DFT results

When the (La_Zr–La_Zr) defect complex in zirconium orthosilicate (I4₁/amd, no. 141) (charge -1, spin 1/2, about Cs symmetry, nucleus: Zr with 8 O at 2.08 to 2.32 Å, 4.53 Å from the atom with the most spin) is calculated with hybrid DFT (HSE06), the quadrupole interaction constant eQV_zz/h for zirconium-91 is -22.3 MHz, the asymmetry parameter of the electric-field-gradient (EFG) tensor is 0.25, the site spin magnetisation (Voronoi-cell integration) is -0.005 electrons, the integrated p spin density inside the atomic PAW sphere is 0.001 electrons and the d-orbital spin population in the atom's PAW sphere is -0.006 electrons.
When Ta on Hf's site next to a vacancy of O in HfZrO4 (Pc) (polar orthorhombic phase, Hf and Zr in alternate (001) planes, charge 0, spin 1/2, on the O site with 2 Hf and 2 Zr at a mean 2.19 Å, about C1 symmetry, nucleus: Zr with 6 O at 2.07 to 2.21 Å, 3.32 Å from the atom with the most spin) is calculated with PBEsol on HSE06 geometries (remark: not checked against measurements), the quadrupole interaction constant eQV_zz/h for zirconium-91 is -40.9 MHz.